Task: estimate the r2SCAN+U result for orthorhombic Zn10Ni3O16 [Pmn2_1, orthorhombic].
Answer: density 6.17 g/cm³

Task: estimate the DFT-r2SCAN result for monoclinic MgNb3O8 [P2, monoclinic] (treated as non-magnetic).
Answer: density 5.24 g/cm³, cohesive energy 6.53 eV per atom and density of states at the Fermi level 0.408 per eV per atom

Q: What does DFT-r2SCAN give for rhombohedral CdGe6Si2S [R3m, rhombohedral]?
A: The density is 4.66 g/cm³ and the cohesive energy is 3.78 eV per atom.

Task: estimate the DFT-r2SCAN result for trigonal Sc3ZrTc8 [P3m1, trigonal].
Answer: density 8.30 g/cm³, energy relative to competing phases 0 meV atom⁻¹, cohesive energy 5.99 eV per atom and density of states at the Fermi level 1.06 per eV per atom

Q: What does r2SCAN+U give for triclinic Rh4NbV3O16 [P1, triclinic]?
A: The density is 6.01 g/cm³ and the energy relative to competing phases is 18 meV atom⁻¹.

Task: estimate the r2SCAN+rVV10 result for Hg3ZnS4 [Pmn21].
Answer: density 6.93 g/cm³, energy relative to competing phases 37 meV atom⁻¹ and cohesive energy 2.41 eV per atom

Q: What does DFT-PBEsol give for trigonal Hf4O [P-3m1, trigonal]?
A: The density is 13.58 g/cm³, the energy relative to competing phases is 128 meV atom⁻¹ and the density of states at the Fermi level is 0.70 per eV per atom.

Q: What does DFT-r2SCAN give for tetragonal Ho2Fe3Si5 [P4/mnc, tetragonal]?
A: The density is 7.34 g/cm³, the energy relative to competing phases is -11 meV atom⁻¹ and the density of states at the Fermi level is 0.30 per eV per atom.

Q: What does r2SCAN+rVV10 give for tetragonal In5Bi3 [I4/mcm, tetragonal]?
A: The density is 8.85 g/cm³, the cohesive energy is 2.58 eV per atom and the density of states at the Fermi level is 0.486 per eV per atom.

Task: estimate the DFT-r2SCAN result for α-Hg2MoO4 [C2/c, monoclinic].
Answer: density 8.10 g/cm³, energy relative to competing phases -27 meV atom⁻¹ and cohesive energy 3.94 eV per atom

Task: estimate the DFT-r2SCAN result for cubic Ti4V4Fe14NiBeSi8 [F-43m, cubic].
Answer: density 6.74 g/cm³, energy relative to competing phases 70 meV atom⁻¹, cohesive energy 5.04 eV per atom and density of states at the Fermi level 0.36 per eV per atom

Q: What does DFT-r2SCAN give for TiSnO4 [Cmmm]?
A: The density is 5.67 g/cm³, the energy relative to competing phases is 25 meV atom⁻¹ and the cohesive energy is 5.79 eV per atom.

Q: What does r2SCAN+rVV10 give for trigonal Mg2ScS3 [P-3m1, trigonal]?
A: The density is 3.00 g/cm³, the energy relative to competing phases is 12 meV atom⁻¹, the cohesive energy is 4.69 eV per atom and the density of states at the Fermi level is 0.18 per eV per atom.

When Al5SiO2N5 (12H) is measured, the density is 3.37 g/cm³ (calculated from lattice parameters).
Task: estimate the DFT-r2SCAN result for 12H-Al5SiO2N5 [P6_3mc, hexagonal].
Answer: density 3.49 g/cm³, energy relative to competing phases 121 meV atom⁻¹ and cohesive energy 5.90 eV per atom

Q: What does r2SCAN+rVV10 give for orthorhombic K2CdPb [Cmcm, orthorhombic]?
A: The density is 4.40 g/cm³, the energy relative to competing phases is -28 meV atom⁻¹ and the cohesive energy is 1.82 eV per atom.

Task: estimate the r2SCAN+rVV10 result for RbBiO2 [C2/c].
Answer: density 6.62 g/cm³, energy relative to competing phases -26 meV atom⁻¹ and cohesive energy 3.78 eV per atom

When Lu2S3 (R-3c) is measured, the density is 6.25 g/cm³ (corundum, X-ray density, X-ray diffraction).
Task: estimate the DFT-r2SCAN result for corundum-type Lu2S3.
Answer: density 6.26 g/cm³, energy relative to competing phases 16 meV atom⁻¹ and cohesive energy 5.81 eV per atom

Q: What does DFT-r2SCAN give for rhombohedral La9Al5S21 [R3, rhombohedral]?
A: The density is 4.15 g/cm³, the energy relative to competing phases is -13 meV atom⁻¹ and the cohesive energy is 5.41 eV per atom.

Task: estimate the DFT-PBEsol result for hexagonal BaNb3O6 [P-62m, hexagonal].
Answer: density 5.79 g/cm³, energy relative to competing phases -17 meV atom⁻¹ and density of states at the Fermi level 0.22 per eV per atom

Task: estimate the DFT-r2SCAN result for trigonal YScTe2 [P-3m1, trigonal].
Answer: density 5.83 g/cm³, energy relative to competing phases 13 meV atom⁻¹, cohesive energy 4.61 eV per atom and density of states at the Fermi level 0.64 per eV per atom

Q: What does r2SCAN+U give for LiCr(SeO3)2 [P3]?
A: The density is 4.01 g/cm³.

Task: estimate the r2SCAN+rVV10 result for monoclinic MoS4 [P2/m, monoclinic].
Answer: density 3.42 g/cm³, energy relative to competing phases 146 meV atom⁻¹ and cohesive energy 4.11 eV per atom

Task: estimate the r2SCAN+rVV10 result for Sb5Te4 [P-3m1].
Answer: density 6.54 g/cm³, energy relative to competing phases 57 meV atom⁻¹, cohesive energy 2.68 eV per atom and density of states at the Fermi level 0.47 per eV per atom

Task: estimate the r2SCAN+rVV10 result for rhombohedral SnP2Se3S3 [R3, rhombohedral].
Answer: density 3.87 g/cm³, energy relative to competing phases 8 meV atom⁻¹ and cohesive energy 3.39 eV per atom

Q: What does DFT-r2SCAN give for rhombohedral Ba4BiZr2SbO12 [R3, rhombohedral]?
A: The density is 6.80 g/cm³, the energy relative to competing phases is 14 meV atom⁻¹ and the cohesive energy is 5.82 eV per atom.

Q: What does r2SCAN+rVV10 give for tetragonal IrPdPt [P4/nmm, tetragonal]?
A: The density is 18.69 g/cm³, the energy relative to competing phases is 16 meV atom⁻¹, the cohesive energy is 6.07 eV per atom and the density of states at the Fermi level is 1.06 per eV per atom.

Task: estimate the DFT-r2SCAN result for triclinic Mg4TiN4 [P-1, triclinic].
Answer: density 3.13 g/cm³, energy relative to competing phases 34 meV atom⁻¹ and cohesive energy 4.58 eV per atom

Task: estimate the r2SCAN+rVV10 result for tetragonal Zn2AuInSn2Te8 [P-4, tetragonal].
Answer: density 6.15 g/cm³, energy relative to competing phases 42 meV atom⁻¹ and cohesive energy 2.92 eV per atom

Q: What does DFT-r2SCAN give for hexagonal LiZrAs [P6_3/mmc, hexagonal]?
A: The density is 5.93 g/cm³, the cohesive energy is 4.20 eV per atom and the density of states at the Fermi level is 0.316 per eV per atom.

Q: What does DFT-r2SCAN give for tetragonal SiOS [P4_1, tetragonal]?
A: The density is 2.23 g/cm³, the energy relative to competing phases is 157 meV atom⁻¹ and the cohesive energy is 5.22 eV per atom.

Q: What does DFT-r2SCAN give for LiTlTe2 [I-42d]?
A: The density is 5.61 g/cm³, the energy relative to competing phases is 44 meV atom⁻¹ and the cohesive energy is 2.60 eV per atom.

Task: estimate the DFT-r2SCAN result for orthorhombic Mg3Al2Si6O18 [Cccm, orthorhombic].
Answer: density 2.54 g/cm³, energy relative to competing phases 19 meV atom⁻¹ and cohesive energy 6.23 eV per atom